With r2SCAN+rVV10 with HSE06 band edges, we obtain for an Ag (111)/TeO2 (100) stack an electron Schottky barrier of 1.49 eV. Calculations on a K/InGaP2 (001) stack with DFT (r2SCAN) yield an interfacial energy of -0.119 J/m2. Calculations on the orthorhombic BaI2 (001)/hexagonal BaAl2O4 (10-10) interface, lattice match 2 with r2SCAN+rVV10 yield a work of separation of 0.945 J/m2, a minimum interfacial distance of 2.62 Å and an interfacial dipole of -0.136 eV. Calculations on the rhombohedral Ge4As2Te7 (0001)/cubic Rb2Te (111) interface with r2SCAN+rVV10 yield a work of separation of 0.211 J/m2, a minimum interfacial distance of 3.57 Å and an interfacial dipole of 1.02 eV. Calculations on the hexagonal Ti (0001)/trigonal CaSb2O6 (10-12) interface, lattice match 3 with r2SCAN+rVV10 yield a minimum interfacial distance of 1.80 Å and an interfacial dipole of -0.0188 eV. Calculations on P-6m2 MoP(10-10) on Cmcm NbB(010) with r2SCAN+rVV10 yield a work of separation of 5.53 J/m2, a minimum interfacial distance of 2.50 Å and a ΔΦ (MoP relative to NbB) of 1.37 eV. With r2SCAN+rVV10 with HSE06 band edges, we obtain for 1L-In2Se3-tet/1L-GaTe an Ec(In2Se3-tet) - Ec(GaTe) of -0.409 eV. With r2SCAN+rVV10, we obtain for the cubic Al (110)/cubic OsSi (110) interface a minimum interfacial distance of 2.50 Å and an interfacial dipole of -1.29 eV. Calculations on the orthorhombic Fe3C (010)/rhombohedral Al2O3 (01-12) interface with r2SCAN+rVV10 (remark: this method failed a lab check: work of separation) yield a work of separation of 2.12 J/m2. Calculations on the cubic ZnTe (110)/tetragonal Cu2ZnGeSe4 (101) interface with r2SCAN+rVV10 with HSE06 band edges yield an Ev(ZnTe) - Ev(Cu2ZnGeSe4) of 0.0367 eV and an Ec(ZnTe) - Ec(Cu2ZnGeSe4) of 1.28 eV. Calculations on LaSr2Si4 (#71) with DFT (r2SCAN) yield a density of 4.09 g/cm³, an energy above the convex hull of competing phases of 21 meV/atom, a cohesive energy per atom of 4.34 eV/atom and a density of states at the Fermi level of 0.48 per eV per atom. With r2SCAN+rVV10 with HSE06 band edges, we obtain for Cmcm DyCl3(001) on R-3m Ba3Nb2O8(01-15) (remark: 4f levels left out) an Ev(DyCl3) - Ev(Ba3Nb2O8) of 0.340 eV and an Ec(DyCl3) - Ec(Ba3Nb2O8) of -1.06 eV. Calculations on the tetragonal Ca3BN3 (110)/hexagonal CuI (10-10) interface with r2SCAN+rVV10 yield a work of separation of 0.853 J/m2, a minimum interfacial distance of 1.84 Å and an interfacial dipole of -1.58 eV. With r2SCAN+rVV10, we obtain for the cubic AlP (110)/cubic FeS2 (100) interface, lattice match 2 a work of separation of 1.20 J/m2, a minimum interfacial distance of 2.32 Å and an interfacial dipole of 0.301 eV. With r2SCAN+rVV10, we obtain for the cubic HfC (100)/cubic Rh (111) interface a work of separation of 3.47 J/m2, a minimum interfacial distance of 2.09 Å and a ΔΦ (HfC relative to Rh) of -1.04 eV. With r2SCAN+rVV10, we obtain for the tetragonal InGaAs2 (100) [zincblende (110)]/triclinic Te3SeO8 (001) interface a work of separation of 0.232 J/m2, a minimum interfacial distance of 2.25 Å and an interfacial dipole of 0.741 eV. With HSE06 + spin-orbit coupling, we obtain for Ga0.875In0.125As/Al0.0625Ga0.9375As0.75Sb0.25 on GaAs(001) an Ec(Al0.0625Ga0.9375As0.75Sb0.25) - Ec(In0.125Ga0.875As) of 0.227 eV, an Ev(In0.125Ga0.875As) - Ev(Al0.0625Ga0.9375As0.75Sb0.25) of -0.290 eV, a calculated energy gap of Ga0.875In0.125As of 1.09 eV and a calculated energy gap of Al0.0625Ga0.9375As0.75Sb0.25 of 1.03 eV. With r2SCAN with HSE06 band edges, we obtain for a TiSi2/InGaAs2 (110) stack (remark: this method failed a lab check: a barrier's change between two contacts on one III–V crystal; this method failed a lab check: a barrier's change between two nitrides or other such compounds on Si or Ge) an electron Schottky barrier of -0.141 eV and a hole Schottky barrier of 0.660 eV. With r2SCAN+rVV10, we obtain for the cubic ZrB12 (110)/orthorhombic RuSb2 (110) interface (remark: this method failed a lab check: work of separation) a work of separation of 1.72 J/m2. Calculations on cubic Ag (111)/trigonal GaPO4 (0001) with r2SCAN+rVV10 with HSE06 band edges (remark: this method failed a lab check: a barrier's change between two metals on one substrate) yield an electron Schottky barrier of 2.87 eV and a hole Schottky barrier of 3.84 eV. Calculations on the hexagonal CrSb (0001)/trigonal Se (10-10) interface, lattice match 2 with r2SCAN+rVV10 (remark: this method failed a lab check: work of separation) yield a work of separation of 2.13 J/m2. Calculations on P-3m1 PtSe2(0001) on Cmcm InVO4(010) with r2SCAN+rVV10 (remark: this method failed a lab check: work of separation) yield a work of separation of 0.312 J/m2. With DFT (r2SCAN), we obtain for a BaPt/Al2O3 stack (remark: a learned potential made the glass) an electrode work function (WF) after interface cleavage of 2.19 eV and an unrelaxed work of adhesion of 1.48 J/m2. With r2SCAN+rVV10 with HSE06 band edges, we obtain for R-3m Al4C3(0001) on R-3m RbDyO2(0001) (remark: 4f levels left out) an Ev(Al4C3) - Ev(RbDyO2) of -1.56 eV and an Ec(Al4C3) - Ec(RbDyO2) of -4.45 eV. With r2SCAN+rVV10 with HSE06 band edges, we obtain for Pnma LaCrO3(110) on P63/mmc WSe2(0001) an Ev(LaCrO3) - Ev(WSe2) of -0.865 eV and an Ec(LaCrO3) - Ec(WSe2) of 2.13 eV. As measured, the interface of Si with Ge has a conduction band offset of 0.15 eV (Si's edge is the higher, 298 K, n-n heterojunction, Ge grown on cleaved Si, current-voltage) and a valence band offset of 0.4 eV (Ge's edge is the higher, (111) face, approximate, Ge deposited on Si(111) 7x7, photoemission). Calculations on Ge/Si on Ge(001) with HSE06 + spin-orbit coupling yield an Ec(Si) - Ec(Ge) of -0.771 eV, an Ev(Ge) - Ev(Si) of 0.522 eV, a calculated energy gap of Ge of 0.717 eV and a calculated energy gap of Si of 0.468 eV. With r2SCAN+rVV10, we obtain for the hexagonal C (0001)/cubic Cu (111) interface a work of separation of 0.455 J/m2, a minimum interfacial distance of 2.89 Å and a ΔΦ (C relative to Cu) of -0.402 eV. With DFT (r2SCAN), we obtain for a L12 AlCu3(221) slab (#221) an E_surf of 1.7 J/m2. Calculations on F-43m CuCl(110) on R-3m B6P(10-11) with r2SCAN+rVV10 yield a minimum interfacial distance of 1.86 Å and an interfacial dipole of -1.12 eV. Calculations on Pnma SrZnO2(001) on P42/mnm SnO2(101) with r2SCAN+rVV10 with HSE06 band edges yield an Ev(SrZnO2) - Ev(SnO2) of 0.461 eV and an Ec(SrZnO2) - Ec(SnO2) of 1.46 eV. With r2SCAN+rVV10, we obtain for Pnnm CuSe2(010) on Immm RbO(011) a minimum interfacial distance of 3.42 Å and an interfacial dipole of 3.43 eV. With r2SCAN+rVV10, we obtain for Im-3m Li(111) on Fm-3m Al(111), fit 3 a work of separation of 1.55 J/m2, a minimum interfacial distance of 2.64 Å and a ΔΦ (Li relative to Al) of -1.21 eV.